crystal, space group, case, theory, result
tetragonal PdAg₂(001) slab, #139, slab thickness = 11.8 Å, DFT-PBEsol, mean density of states in a window of roughly ±0.2 eV centred on E_F 0.371 states/eV per atom
tau-manganese aluminum, -, "Ga replacing Al (Ga_{Al}), 1/16 substitution", DFT-r2SCAN, ΔE_sub 0.21 eV
trigonal Sn₂Pt₂S₃Se₅, #156, "Fe replacing Pt (Fe_{Pt}) (next to 6 Se), 1/6 substitution", r²SCAN+rVV10, mean density of states in a window of roughly ±0.4 eV centred on E_F 0.214 states/eV per atom; spin polarization around the Fermi energy -25.65 %; total magnetization of the cell 1.682 μB; max. atomic spin moment m_s 1.993 μB
tetragonal ZrAuCu(100) slab, #107, slab thickness = 5.1 Å, DFT-PBEsol, mean density of states in a window of roughly ±0.2 eV centred on E_F 0.844 states/eV per atom